Formula & System & Functional & Remark & Result \\
\hline
corundum (Al2O3) & indium on the aluminum site, energetically preferred configuration in each charge state & HSE06 & not checked against measurements & relaxation volume for q = +1, EF at the VBM 11.2 Å³; Ω_rel for q = +1 with EF at the conduction-band minimum 19.4 Å³ \\
AsGa & magnesium on the gallium site next to antisite arsenic on the gallium sublattice, energetically preferred configuration in each charge state & DD-r2SCAN & - & relaxation volume ΔV_rel of the 0 charge state 14.3 Å³; (dE_f/dε_∥)_min over orientations, (001) biaxial strain, tension positive, q = 0 -77 meV/%; max. slope of formation energy vs. (001) biaxial tensile strain across orientational variants of the defect, charge 0 -77 meV/%; lowest slope of formation energy vs. tensile strain among defect orientations, uniaxial stress along [110], charge 0 -51 meV/%; maximum ∂E_form/∂ε over orientations, uniaxial tension along [110] with lateral relaxation, charge state 0 -25 meV/% \\
rock salt NZr & beryllium on the zirconium site & r²SCAN & not checked against measurements & relaxation volume -3.8 Å³; strain derivative of the formation energy under tensile biaxial strain in the (001) plane 99 meV/%; ∂E_form/∂ε for [100] uniaxial loading with free lateral relaxation, tensile strain positive 41 meV/% \\
4H-CSi & vanadium on the silicon site next to scandium on the silicon site, energetically preferred configuration in each charge state & HSE06 & not checked against measurements & relaxation volume for q = -1, EF at the VBM 13.5 Å³; Ω_rel for q = -1 with EF at the conduction-band minimum 13.1 Å³; linear strain dependence of the formation energy under in-plane biaxial tension on (001), defect charge -1, Fermi level pinned at the valence band edge -370 meV/%; lowest slope of formation energy vs. tensile strain among defect orientations, uniaxial stress along [100], charge -1, Fermi level at the valence band maximum -167 meV/%; max. dE_f/dε over orientations (uniaxial stress ∥ [100], tensile ε > 0, q = -1, EF = E_VBM) -117 meV/% \\